Calculated properties

Within DD-PBE0 on HSE06 geometries, a Ti(Al) center in wurtzite aluminum nitride [P63mc, #186] (charge 0, spin 1/2, about Cs symmetry, nucleus: Al with 4 N at 1.88 to 1.90 Å, 3.03 Å from the atom with the most spin, mean of 2 alike) is found to have a quadrupole coupling eQVzz/h of ²⁷Al of -1.80 MHz and a net spin on the atom (in its Voronoi cell) of 0.004 electrons. An O atom (bonded to 2 Si at 1.62 to 1.66 Å with an angle of 130°; 3.3 Å from the defect's centre; 0.8 Å into the amorphous SiO2 from the interface) at a Si dangling bond (backed by three Si) (charge 0; spin moment 1 μB; 0.9 Å into the Si from the interface) in a stack of SiO2 on Si(001) under 1.5% biaxial compression was studied in PBEsol ΔSCF on HSE06 geometries (remark: atoms' shifts narrowly missed their lab check; one small model of the interface; the mean of any spin-split line), where its core-level O 1s binding-energy shift (relative to the mean line inside the amorphous SiO2 without the defect) equals -1.15 eV. A Ga atom (bonded to 5 O at 1.88 to 2.21 Å) in amorphous Ga-Zn mixed oxide with a molar Ga-to-Zn ratio of 2:1 (defect-free, quenched sample 4) was studied in DFT (r2SCAN) (remark: such values missed their lab check; a learned potential made the glass), where its quadrupole coupling C_Q of ⁷¹Ga equals -12.4 MHz and its field-gradient asymmetry η equals 0.63. Within hybrid DFT (HSE06), Pd on Ge's site in diamond-cubic Ge [Fd-3m] (net spin 1 μB at charge +1 and 0 μB at charge 0) (remark: the spin is unsure; such values missed their lab check) is found to have an emission width at 0 K (electron capture at charge +1) of 0.09 eV.